Computed values

formula & space group & system & method & result \\
\hline
Sr2HfZrN4 & C2/m & +3% uniaxial strain along [100] & DFT (PBEsol) & a-axis lattice constant 12.25 angstrom; lattice constant b 3.316 angstrom; unit-cell edge length c 5.758 angstrom; crystal density 7.221 g/cc; mean NN distance 2.340 angstrom; distance from hafnium to the closest atom in its first coordination shell 2.244 angstrom \\
trigonal ordered GaTe$_{0.25}$Se$_{0.75}$ & #156 & - & PBE+D3(BJ) & a-axis lattice constant 3.859 angstrom; unit-cell edge length c 32.15 angstrom; crystal density 5.153 g/cc; mean NN distance 2.492 angstrom; distance from selenium to the closest atom in its first coordination shell 2.503 angstrom; distance from selenium to the furthest atom in its first coordination sphere 2.508 angstrom \\